- wet-etch reaction in which aqueous F⁻ breaks the Si-Si bond of silicon modeled as a SiF3-Si(OH)3 cluster, 3 extra explicit H2O, [etchant] = 1 M, associative pathway: ωB97M-V/C-PCM//B3LYP-D4 (remark: this method missed its lab check; the change with temperature is unreliable) lg(k/s⁻¹) per bond from Eyring theory at 80 °C and c(etchant) = 1 mol/L -0.6